Relaxed structures from a DFT study of the aqueous oxidation of the Si-Si bond of SiH(OH)-Si on an edge of a ten-atom cage cut from silicon and capped with H, as on a (100) face (a cluster model of silicon) by ClO⁻; 3 further explicit waters, multistep oxidation

They can include metastable forms and fragments. Learned potentials proposed many of the starting structures.

The reactants' complex (1 Cl, 22 H, 5 O and 10 Si atoms, charge -1, singlet), relaxed in B3LYP-D4 in a continuum of water:
38
pbc="F F F"
O -1.347 2.395 -0.217
Si -0.727 1.412 -1.399
Si 1.626 1.356 -1.383
Si 2.439 0.461 0.628
Si 1.483 -1.652 0.99
Si 2.273 -3.048 -0.726
Si 1.598 -2.217 -2.816
Si 2.396 -0.031 -3.116
Si -0.745 -2.161 -2.896
Si -1.561 -0.778 -1.185
Si -0.863 -1.636 0.884
O -0.766 2.073 2.259
Cl -0.328 3.633 2.782
O -3.248 1.52 3.062
O 0.384 0.45 4.085
O -4.088 2.149 0.454
H -1.082 2.238 0.761
H -1.182 1.989 -2.694
H 2.172 2.732 -1.575
H 2.18 1.381 1.766
H 3.917 0.287 0.519
H 1.931 -2.194 2.306
H 3.761 -3.121 -0.672
H 1.745 -4.43 -0.552
H 2.121 -3.096 -3.903
H 3.886 -0.031 -3.123
H 1.938 0.486 -4.436
H -1.19 -1.65 -4.223
H -1.292 -3.537 -2.735
H -3.053 -0.758 -1.233
H -1.446 -0.832 1.989
H -1.347 -3.037 1.042
H -3.505 2.171 3.732
H -2.305 1.752 2.818
H -0.01 1.029 3.378
H 1.338 0.496 3.934
H -3.183 2.279 0.1
H -3.919 1.923 1.397

The products' complex (1 Cl, 22 H, 5 O and 10 Si atoms, charge -1, singlet), relaxed in B3LYP-D4 in a continuum of water:
38
pbc="F F F"
O 0.954 -1.746 1.876
Si 1.676 -0.423 1.198
Si 0.521 1.456 1.982
Si -1.781 1.222 1.584
Si -2.314 1.384 -0.695
Si -1.58 3.476 -1.468
Si 0.756 3.612 -1.281
Si 1.357 3.409 0.98
Si 1.73 1.945 -2.616
Si 1.014 -0.194 -1.951
Si -1.335 -0.277 -2.034
O 1.597 -0.497 -0.436
Cl 2.353 -4.403 1.415
O -0.618 -5.192 2.376
O 0.266 -3.911 -0.998
O -1.434 -2.836 1.028
H 1.435 -2.617 1.784
H 3.117 -0.422 1.552
H 0.744 1.549 3.455
H -2.505 2.312 2.298
H -2.257 -0.074 2.142
H -3.798 1.299 -0.834
H -1.983 3.661 -2.891
H -2.213 4.561 -0.667
H 1.214 4.948 -1.763
H 2.84 3.438 1.115
H 0.815 4.59 1.711
H 3.216 2.034 -2.544
H 1.321 2.168 -4.032
H 1.582 -1.225 -2.861
H -1.712 0.015 -3.448
H -1.862 -1.622 -1.689
H -1.067 -4.423 1.967
H 0.321 -5.053 2.131
H 0.972 -4.1 -0.345
H -0.441 -3.512 -0.452
H -2.211 -2.259 1.038
H -0.689 -2.295 1.376

An intermediate (1 Cl, 22 H, 5 O and 10 Si atoms, charge -1, singlet), relaxed in B3LYP-D4 in a continuum of water:
38
pbc="F F F"
O 1.473 -1.355 -1.482
Si 0.74 0.282 -1.416
Si 2.212 1.214 0.178
Si 2.938 -0.525 1.578
Si 1.095 -1.548 2.613
Si 0.025 0.065 3.942
Si -0.721 1.834 2.59
Si 1.157 2.79 1.559
Si -2.254 0.965 1.039
Si -1.186 -0.603 -0.337
Si -0.492 -2.344 1.076
O -0.384 1.869 -1.463
Cl 0.301 3.259 -2.216
O -2.407 1.31 -3.221
O -0.08 -2.902 -3.055
O -1.602 -1.055 -4.548
H 2.35 -1.368 -1.896
H 1.025 0.559 -2.855
H 3.427 1.845 -0.428
H 3.721 -1.54 0.818
H 3.834 -0.014 2.657
H 1.558 -2.667 3.488
H -1.128 -0.551 4.661
H 0.966 0.582 4.978
H -1.395 2.851 3.454
H 0.76 4.017 0.816
H 2.088 3.228 2.641
H -2.892 2.064 0.262
H -3.344 0.305 1.818
H -2.193 -1.155 -1.291
H 0.055 -3.498 0.309
H -1.65 -2.864 1.863
H -3.22 1.174 -2.713
H -1.72 1.535 -2.544
H 0.515 -2.385 -2.447
H -0.621 -3.45 -2.466
H -1.854 -0.274 -4.009
H -1.097 -1.65 -3.952

An intermediate (1 Cl, 22 H, 5 O and 10 Si atoms, charge -1, singlet), relaxed in B3LYP-D4 in a continuum of water:
38
pbc="F F F"
O 0.787 0.12 3.047
Si -0.251 -0.357 1.82
Si 0.905 -1.94 0.5
Si 1.975 -0.963 -1.341
Si 0.385 -0.039 -2.793
Si -1.138 -1.702 -3.437
Si -2.212 -2.483 -1.506
Si -0.573 -3.594 -0.259
Si -2.921 -0.612 -0.269
Si -1.372 1.229 0.478
Si -0.765 1.72 -1.741
O -0.295 2.653 1.239
Cl -0.8 4.276 0.904
O 3.286 0.723 2.272
O 2.371 2.674 0.635
O -0.051 2.593 4.034
H 1.727 0.321 2.786
H -1.341 -1.065 2.55
H 1.945 -2.554 1.382
H 2.772 -1.998 -2.06
H 2.929 0.09 -0.891
H 1.082 0.495 -4.002
H -2.125 -1.112 -4.387
H -0.436 -2.802 -4.159
H -3.303 -3.433 -1.887
H 0.144 -4.624 -1.065
H -1.174 -4.29 0.915
H -3.952 0.046 -1.141
H -3.728 -1.166 0.87
H -2.608 1.913 0.972
H 0.088 2.937 -1.871
H -1.994 1.984 -2.547
H 3.037 1.426 1.615
H 3.668 0.006 1.744
H 1.4 2.651 0.826
H 2.449 2.432 -0.301
H 0.286 1.675 3.989
H -0.196 2.77 3.08
